{"compound": "Sr2PtSe", "space_group": "R-3m", "method": "DFT (PBEsol)", "θD from the mean sound velocity [K]": 211.1}
{"compound": "ordered MoS1.75Te0.25", "space_group": "R3m, no. 160", "method": "DFT (r2SCAN)", "ρ [g/cc]": 5.270, "average nearest-neighbor distance [angstrom]": 2.428, "length of lattice vector a [angstrom]": 7.054, "unit cell dimension c [angstrom]": 16.14, "average distance from the Mo site to its 6 nearest neighbors [angstrom]": 2.480}
{"compound": "MoO2I2", "space_group": "C2/c, no. 15", "method": "hybrid DFT (HSE06)", "remark": "doubtful", "theoretical minimum direct band gap [eV]": 0.295}
{"compound": "Mg2Ca2AsTe2Cl", "space_group": "Imm2, no. 44", "method": "PET-MAD-S 1.6 (machine-learned potential)", "volume [Å3/atom]": 27.2}
{"compound": "Al2GaAs3", "space_group": "I-4m2, no. 119", "method": "DFT (PBEsol)", "lowest ω_opt(Γ) (< 0 if imaginary) [cm^-1]": 78.05, "average κL at room temperature [W/m·K]": 37.71, "lattice thermal conductivity perpendicular to the c axis at room temperature [W/m·K]": 40.91, "κl,avg (300 K, no isotope scattering) [W/m·K]": 38.07}
{"compound": "AgSbSn", "space_group": "Amm2, no. 38", "method": "PET-OMat-S (machine-learned potential)", "remark": "doubtful: it relaxed to a cell whose proportions differ from the given one's by over 8%", "lowest ω_opt(Γ) (< 0 if imaginary) [cm^-1]": 15.74}
{"compound": "SnCu2S3", "space_group": "Imm2, no. 44", "system": "12 GPa", "method": "DFT (r2SCAN)", "longest Cu bond length in the first coordination shell [angstrom]": 2.214, "ΔV/V [%]": -11.30}
{"compound": "PtHfSi", "space_group": "F-43m, no. 216", "method": "DFT (r2SCAN)", "effective mass of electrons [mₑ]": 1.06}
{"compound": "GaAlIn2Te4", "space_group": "Cm, no. 8", "method": "GAM", "remark": "doubtful: it relaxed to a cell whose proportions differ from the given one's by over 8%", "hole effective mass (harmonic mean over directions) [mₑ]": 0.781, "Hill shear modulus [GPa]": 4.63, "E_VRH [GPa]": 11.97, "highest zone-center phonon frequency of the computed cell [cm^-1]": 295.3, "energy of mixing ΔE_mix (reference states: InAlTe2 and InGaTe2, both in space group Cm) [meV/atom]": 1.729, "Poisson's ratio (Hill)": 0.292}
{"compound": "HfMgN2", "space_group": "R-3m, no. 166", "system": "uniaxial strain ε = -0.5% along [0001]", "method": "DFT (r2SCAN)", "length of lattice vector a [angstrom]": 3.175, "unit cell dimension c [angstrom]": 15.23, "ρ [g/cc]": 8.649, "average nearest-neighbor distance [angstrom]": 2.211, "smallest first-neighbour distance of hafnium [angstrom]": 2.193, "longest Hf bond length in the first coordination shell [angstrom]": 2.193}
{"compound": "SnCoMn2", "space_group": "F-43m, no. 216", "system": "[111] axis strained by +2.4%, remaining dimensions unchanged", "method": "MACE-MPA-0 (machine-learned potential)", "remark": "without LO-TO splitting", "highest-frequency Γ mode without LO–TO splitting [cm^-1]": 200}
{"compound": "TaWSe3Te", "space_group": "P3m1", "method": "r2SCAN+D3(BJ)", "length of lattice vector a [angstrom]": 3.427, "unit cell dimension c [angstrom]": 13.29, "ρ [g/cc]": 8.961, "average nearest-neighbor distance [angstrom]": 2.594, "smallest first-neighbour distance of tantalum [angstrom]": 2.563, "longest Ta bond length in the first coordination shell [angstrom]": 2.766}
{"compound": "TiHfNS", "space_group": "P6_3mc, no. 186", "method": "DFT (r2SCAN)", "volume [Å3/atom]": 13.3}
{"compound": "delafossite PdRhO2", "method": "hybrid DFT (HSE06)", "remark": "without LO-TO splitting", "highest-frequency Γ mode without LO–TO splitting [cm^-1]": 710, "experiment": "highest zone-centre phonon = 664 cm⁻¹ (delafossite, A1g, highest of Raman-active modes only, Raman scattering)"}
{"compound": "Sc6Mg2O", "space_group": "Fm-3m, no. 225", "method": "MACE-MPA-0 (machine-learned potential)", "Hill shear modulus [GPa]": 31.41, "E_VRH [GPa]": 82.13, "C11 [GPa]": 86.48, "C12 [GPa]": 63.25, "C44 [GPa]": 59.53, "Poisson's ratio (Hill)": 0.307}
{"compound": "InZrLu2O", "space_group": "P4/mmm, no. 123", "system": "in the Y2ZrInO lattice", "method": "HSEsol+SOC", "theoretical band gap [eV]": 0.00}
{"compound": "Hg2Cd3SSe4", "space_group": "R3m, no. 160", "method": "Stillinger-Weber (force field)", "Hill shear modulus [GPa]": 26.97, "E_VRH [GPa]": 69.42, "C11 [GPa]": 93.44, "C12 [GPa]": 35.87, "C13 [GPa]": 33.25, "C33 [GPa]": 96.72}
{"compound": "ZnGeN2", "space_group": "P6_3/mmc, no. 194", "method": "DFT (PBEsol)", "remark": "doubtful", "electronic density of states near the Fermi level (within about 0.2 eV) [states/eV per atom]": 0.253}
{"compound": "ZnBaSi2N4", "space_group": "I-4, no. 82", "method": "PET-MAD-S 1.6 (machine-learned potential)", "lowest ω_opt(Γ) (< 0 if imaginary) [cm^-1]": -52.14}
{"compound": "In3NAsSb", "space_group": "Cm, no. 8", "method": "DFT (r2SCAN)", "volume [Å3/atom]": 25.8}
{"compound": "MoSi2", "space_group": "P4/mmm, no. 123", "method": "DFT (PBEsol)", "lowest ω_opt(Γ) (< 0 if imaginary) [cm^-1]": 202.6}
{"compound": "SnLaC", "space_group": "P4/nmm, no. 129", "method": "GAM", "volume [Å3/atom]": 25.0}
{"compound": "Al2In3P2Sb3", "space_group": "R3m, no. 160", "system": "(0001) biaxial strain, ε∥ = +3%, ε⊥ = 0", "method": "GAM", "remark": "without LO-TO splitting", "highest-frequency Γ mode without LO–TO splitting [cm^-1]": 397}
{"compound": "Ga3Y6Cd2Si", "space_group": "I4mm, no. 107", "method": "DFT (r2SCAN)", "lowest ω_opt(Γ) (< 0 if imaginary) [cm^-1]": 57.50}